Calculated properties

Task: estimate the G0W0+BSE result for CaAl2SiGeO8 (P3, #143).
Answer: binding energy of the lowest Q = 0 exciton 1.067 eV, energy of the lowest optically active exciton 6.447 eV and refractive index at λ = 589 nm from the Bethe–Salpeter equation 1.640
Experiment gives CaAl2SiGeO8 (phase not stated) a refractive index of 1.615 (at 589 nm, greatest principal value).